{"formula": "CuRh7Ge8", "sg": "Cm", "xc": "r2SCAN", "modulus of rigidity [GPa]": 75, "modulus of elasticity in tension [GPa]": 197}
{"formula": "CaY8Bi7Te24", "sg": "R3m", "xc": "r2SCAN", "modulus of rigidity [GPa]": 9, "modulus of elasticity in tension [GPa]": 24}
{"formula": "Sc4TeS5", "sg": "C2", "xc": "r2SCAN", "modulus of rigidity [GPa]": 35, "modulus of elasticity in tension [GPa]": 91}
{"formula": "Os3Nd2CaSi9", "sg": "Cmmm", "xc": "r2SCAN", "modulus of rigidity [GPa]": 55, "modulus of elasticity in tension [GPa]": 144}
{"formula": "InCsSb", "sg": "C2/m", "xc": "r²SCAN+rVV10", "modulus of rigidity [GPa]": 15, "modulus of elasticity in tension [GPa]": 36}
{"formula": "AgVO4", "sg": "C2/c", "xc": "r2SCAN", "modulus of rigidity [GPa]": 15, "modulus of elasticity in tension [GPa]": 37}
{"formula": "Ta3Si", "sg": "P4_2/n", "xc": "PBEsol", "modulus of rigidity [GPa]": 93, "modulus of elasticity in tension [GPa]": 245}
{"formula": "TiCdYO4F", "sg": "Pnma", "xc": "r2SCAN", "modulus of rigidity [GPa]": 45, "modulus of elasticity in tension [GPa]": 120}
{"formula": "BeCa2N2", "sg": "Ibam", "xc": "r2SCAN", "modulus of rigidity [GPa]": 55, "modulus of elasticity in tension [GPa]": 141}
{"formula": "GaInCuO4", "sg": "P2_1/m", "xc": "r2SCAN", "modulus of rigidity [GPa]": 60, "modulus of elasticity in tension [GPa]": 161}
{"formula": "Co2PtN", "sg": "Cmcm", "xc": "r2SCAN", "modulus of rigidity [GPa]": 81, "modulus of elasticity in tension [GPa]": 213}
{"formula": "Co3UB2", "sg": "P6/mmm", "xc": "r2SCAN", "modulus of rigidity [GPa]": 135, "modulus of elasticity in tension [GPa]": 342}
{"formula": "Co47FeSi23B", "sg": "P1", "xc": "r2SCAN", "modulus of rigidity [GPa]": 112, "modulus of elasticity in tension [GPa]": 287}
{"formula": "ThSiS4", "sg": "P21/c", "xc": "PBEsol", "modulus of rigidity [GPa]": 32, "modulus of elasticity in tension [GPa]": 83}
{"formula": "ThPd12Ac3S16", "sg": "Fm-3", "xc": "r2SCAN", "modulus of rigidity [GPa]": 39, "modulus of elasticity in tension [GPa]": 103}
{"formula": "Sr5Li10Ge4SiO20", "sg": "P1", "xc": "r2SCAN", "modulus of rigidity [GPa]": 53, "modulus of elasticity in tension [GPa]": 133}